First-principles data

With r²SCAN+rVV10, we obtain for Re on Ge's site in Ge4Se3S [P-1] (an ordered alloy, on the 2i site with 1 S + 2 Se neighbours at a mean 2.53 Å) a Q_Bader(Re), q = +1 of 0.77 e, a Q_Bader(Re), q = 0 of 0.62 e and a Q_Bader(Re), q = -1 of 0.46 e.
Calculations on a substitutional rhenium impurity at the hafnium site in HfZrO₄ [P2₁, No. 4] (an ordered alloy) with r²SCAN yield a Q_Bader(Re), q = +3 of 3.08 e, a Q_Bader(Re), q = +2 of 2.84 e, a Q_Bader(Re), q = +1 of 2.59 e, a Q_Bader(Re), q = 0 of 2.27 e, a Q_Bader(Re), q = -1 of 1.87 e and a Q_Bader(Re), q = -3 of 1.08 e.